- Ga2Al3BSb4As2 (space group Cm): DFT-LDA (remark: doubtful: it includes the strain energy of another functional's geometry) ΔE_mix vs. Cm Ga2Al3BAs6 and Cm Ga2Al3BSb6 19.73 meV atom⁻¹
- Ga2Al3BSb2As4 (space group Cm): HSE06 hybrid DFT (remark: doubtful: it includes the strain energy of another functional's geometry) ΔE_mix vs. Cm Ga2Al3BAs6 and Cm Ga2Al3BSb6 53.09 meV atom⁻¹